Computed values

With r2SCAN+rVV10, we obtain for Ba2PtSb2 (C2/m) a mean interband ε2 from 800 to 2500 nm of 11.
With r²SCAN, we obtain for NPdRhSr2 (P4/mmm) an interband ε2 (3 eV) of 7.4 and an interband ε2 (5 eV) of 3.2.
With r2SCAN+rVV10, we obtain for HfNa2Te3 (C2/m) a volume of 29.2 Å³ per atom.
With r²SCAN, we obtain for Al2Ho (Fd-3m) an interband ε2 (3 eV) of 16 and an interband ε2 (5 eV) of 6.6.